Computed values

When orthorhombic LaPdGa2 (#63) is calculated with r2SCAN, the energy of formation is -0.8 eV per atom.

We ran r2SCAN+rVV10 on NaHgBi2 (P4/mmm) and found that its energy of formation is -0.1 eV per atom.

We ran r2SCAN on CsB3H8 (Cmc21) and found that its energy of formation is -0.3 eV per atom.

When Li(H2Se)(SeH) (C2/m) is calculated with r2SCAN+rVV10, the energy of formation is -0.3 eV per atom.